When K16Na16HfO3(TeO3)15 in P3 is calculated with DFT-HSE06, the computed band gap is 4.07 eV.

We ran DFT-HSE06 on Cd2ZnSe2S in Cmc21 and found that its computed Eg^dir is 1.98 eV and its computed band gap including spin-orbit coupling is 1.90 eV.

When a (01-11) slab of NiAuIn2 in P-3m1 (spin-restricted) is calculated with RPBE, the E_surf is 0.67 J/m².

We ran DFT-r2SCAN on a dilute O impurity in Ti3GeN2 in P63/mmc and found that its solution energy of O on the N site is -3.86 eV, its enthalpy of solution of O substituting for N at the solubility limit is 0.49 eV and its relaxation volume of O on the N site is 1.4 Å^3.

We ran r2SCAN+U+rVV10 on the (0001) surface of O1-NiO2 in P-3m1 (no spin) and found that its IP is 8.77 eV.

We ran DFT-r2SCAN on β-lithium orthovanadate and found that its crystal density is 2.69 g/cm3, its formation energy with respect to competing phases is -154 meV atom⁻¹ and its cohesive energy per atom is 5.15 eV atom⁻¹.

We ran r2SCAN, against HSE06's band edges on a phosphorus interstitial in Ga2SnO4 in Ama2 and found that its donor level below the CBM is 1.88 eV, its EA − EV is 2.29 eV and its ionisation energy of the defect's deepest level with respect to the closer band edge is 1.88 eV.

We ran DFT-r2SCAN on Au8SbO4(AsO4)7 in C2 and found that its net spin moment is 0.00 μB per atom.